Computed values

crystal & space group & theory & remark & ScGa$_2$AlN$_4$–ScB$_2$AlN$_4$ mixing energy (P3m1 endmembers as reference) [meV atom⁻¹] \\
\hline
trigonal Sc$_3$Ga$_2$B$_4$Al$_3$N$_{12}$ & P3 & r2SCAN meta-GGA & doubtful: the cell and its end members may not have kept one structure & -12.75 \\